Computed values

1. Cd1 Mg3 Te4 in P-43m, W dopant on a Mg site, an ordered alloy: r2SCAN+rVV10 with HSE06 band edges zero-phonon line (ZPL) for electron capture at q = +2 1.69 eV, Franck–Condon relaxation energy on electron trapping by the +2 charge state 0.30 eV, mean phonon energy E_ph for capture of an electron by the +2 charge state 20 meV, lower bound to the Huang-Rhys S factor for electron capture at a centre in charge state +2 15.4, classical barrier for nonradiative electron capture in the +2 charge state 1.58 eV, luminescence band width at 300 K for capture of an electron by the defect with charge +2 0.30 eV